rev-vdW-DF2 run on Si3H8* on Co/Si-terminated CoSi(100) bearing 1.3 pre-adsorbed N,N′-diisopropylacetamidinate (iPr-amd) ligands per nm², 1.56 nm² cell, iPr-amd: N,N'-diisopropylacetamidinate (remark: an adsorbate has partly split; an adsorbed state may be short-lived; it may split as it lands) finished: closest Si(ads)–Co(surf) contact = 2.27 Å, closest H(ads)–Co(surf) contact = 1.51 Å, d_min(Si_ads-Si_surf) = 2.41 Å, longest Si-H bond length in the adsorbate = 1.87 Å, longest silicon-silicon bond length in the adsorbate = 2.71 Å